{"compound": "LiRuGe", "space_group": "Cmcm", "method": "derived from the RPA on formation and cohesion (on PBEsol's orbitals)", "ΔEf per Li atom (RPA) [eV]": -0.88}
{"compound": "LiPd3", "space_group": "No. 221", "method": "derived from the RPA on formation and cohesion (on PBEsol's orbitals)", "ΔEf per Li atom (RPA) [eV]": -1.00}
{"compound": "Li4Pd", "space_group": "I4/m", "method": "derived from the RPA on formation and cohesion (on PBEsol's orbitals)", "ΔEf per Li atom (RPA) [eV]": -0.27}
{"compound": "LiCuZnGa", "space_group": "F-43m", "method": "derived from the RPA on formation and cohesion (on PBEsol's orbitals)", "ΔEf per Li atom (RPA) [eV]": -0.91}